First-principles data

According to DFT-PBEsol, polar orthorhombic (Pca21) Hf0.5Zr0.5O2 with Ba on 6.25% of the cation sites and compensating vacancies on 3.12% of the O sites ((111) film at -2% biaxial strain, one quasi-random Hf15Zr15Ba2O62 cell, uniform polarization reversal with oxygen crossing the cation planes, through Pbcm) (remark: not checked against measurements) has a switching barrier of 109.6 meV per formula unit, an energy of the reversed state relative to the start, with the dopants left in place of -3.7 meV per formula unit and a spontaneous polarization (half the charge switched along c) of 58.9 μC/cm².
At the HSE06 (partly with r2SCAN force constants) + T-matrix and Boltzmann transport level, Pt_Al in alpha-aluminum oxide in R-3c (q = -3, Pt relaxed off-site, no electron–phonon scattering, defect density 1e20 cm⁻³) (remark: the same calculation in r2SCAN missed its lab check on dopants that give free carriers) shows a mean phonon-defect scattering rate from the mass change alone (2 THz) of 5.3 ns⁻¹, a mean phonon-defect scattering rate from the mass change alone (3 THz) of 100 ns⁻¹, a mean phonon-defect scattering rate from the mass change alone (4 THz) of 540 ns⁻¹, a mean phonon-defect scattering rate from the mass change alone (6 THz) of 79 ns⁻¹, a mean phonon-defect scattering rate from the mass change alone (8 THz) of 68 ns⁻¹ and a mean phonon-defect scattering rate from the mass change alone (12 THz) of 42 ns⁻¹.
At the r2SCAN with half a core hole level, an O atom (neighbours Ga at 1.88 Å (which has 5 O), Ga at 2.01 Å (5 O), In at 2.23 Å (5 O), In at 2.65 Å (6 O)) in amorphous In-Ga-O with In:Ga = 1:5 (quenched structure 5, no defects, broadening of 1 eV, energy axis shifted so the ZnO peak matches experiment) (remark: not checked against measurements; a learned potential made the glass) shows a peak cross-section of the O K-edge absorption (1st of 3 peaks) of 1.22 Mb, a peak cross-section of the O K-edge absorption (2nd of 3 peaks) of 0.99 Mb and a peak cross-section of the O K-edge absorption (3rd of 3 peaks) of 0.93 Mb.
At the harmonic transition-state theory on RPBE//rev-vdW-DF2 level, the reaction Al(hfac)(CH3)2* → Al(CH3)2* + hfac* on Al/Cu-terminated η2-CuAl(001) (axes b < c < a) (hfac: hexafluoroacetylacetonate) (remark: the path may rise further; a lower path, on which other bonds change too, may exist; only an estimate, as no saddle converged) shows a log10 of the forward rate constant in s⁻¹ (200 °C) of 1.6, a log10 of the forward rate constant in s⁻¹ (300 °C) of 3.7, a log10 of the forward rate constant in s⁻¹ (400 °C) of 5.2, a log10 of the backward rate constant in s⁻¹ (300 °C, per site at unit coverages) of 6.8 and a log10 of the reaction probability per collision from the gas (300 °C) of -10.7.